Computed values

## RbMn₂AsTe (space group I4mm)
r2SCAN linear response results
spin-wave speed c from linear-response exchange parameters: 33.3 km s⁻¹

## lithium lutetium scandium oxide Li₂LuScO₄ (space group I4̄m2)
PBE0 results
magnetic moment: 0.00 μ_B/atom

## Lu₂Hf₂SiS₃ (space group P6₃/mmc), treated as non-magnetic
PBE results
theoretical density: 8.93 g/cc
cohesive energy: 5.66 eV/atom
electronic DOS g(EF): 0.66 per eV per atom

## intermetallic GdTi₃Bi₄ (space group Fmmm)
r2SCAN results
E_form: -0.48 eV/atom

## lithium iron chloride LiFeCl₃ (space group Amm2)
r2SCAN+rVV10 results
magnetic moment: 0.40 μ_B/atom

## yttrium actinium telluride YAc₃Te₆ (space group R3̄c)
r2SCAN+rVV10 results
calculated E_gap: 1.30 eV

## NaPF₆ (space group R3̄)
HSE06 results
calculated E_gap: 10.12 eV

## bismuth oxide Bi₆O₁₃ (space group Imm2)
r2SCAN+D4 results
E_form: -0.95 eV/atom

## barium niobium oxide Ba₂Nb₃O₉ (space group Cmmm)
r2SCAN results
average volume per atom: 14.1 Å³ per atom

## silver rhodium fluoride AgRhF₆ (space group P1̄)
r2SCAN results
largest atom-resolved magnetic moment: 0.69 μB
magnetization: 0.22 T
energy by which FM order is favored over the best competing order: 7 meV per magnetic atom

## K2ZnSiTe4 (space group C2)
r2SCAN results
clamped-ion permittivity ε∞ computed with the r2SCAN functional: 5.26

## BaSrAsI (space group P63mc)
r2SCAN results
E_form: -1.72 eV/atom

## potassium strontium tantalum oxide KSrTaO₄ (space group Cmcm)
HSE06 results
magnetic moment: 0.00 μ_B/atom

## protactinium cobalt germanide PaCoGe (space group C2/m)
r2SCAN results
theoretical density: 11.00 g/cc
formation energy with respect to competing phases: -86 meV per atom
cohesive energy: 5.56 eV/atom
electronic DOS g(EF): 0.33 per eV per atom

## iodide of Millon's base (Hg₂NI)
HSE06 results
calculated direct band gap: 1.75 eV

## Ba(OH)Br (space group Pnma)
r2SCAN results
G-modulus: 11 GPa
Young's modulus (Y): 29 GPa